DFT results

Compound & Space group & System & Method & Result \\
\hline
Ba3Mn2O5 & Immm & on the lattice of Ba3Cu2O5 & PBEsol & electronic DOS in a window of about ±0.2 eV centered on the Fermi energy 0.178 states/eV per atom; spin polarization near the Fermi level -7.95 %; largest local magnetic moment (spin contribution) 2.963 μ_B \\
tetragonal PdNiGe & P4/nmm, no. 129 & - & PBEsol & electronic DOS in a window of about ±0.2 eV centered on the Fermi energy 0.159 states/eV per atom \\
rhombohedral Cu$_{5}$Ge & R32, no. 155 & (0001) biaxial strain, ε = +2.4% & r²SCAN+D3(BJ)-ATM & electronic DOS in a window of about ±0.2 eV centered on the Fermi energy 0.301 states/eV per atom; strain energy 11.12 meV atom⁻¹; ⟨σ$_{∥}$⟩ (tension positive) 5.861 GPa \\
La2BCl & R-3m & - & LAK & electronic DOS in a window of about ±0.2 eV centered on the Fermi energy 0.786 states/eV per atom; average band velocity magnitude at E$_{F}$ 1.458 10⁵ m/s \\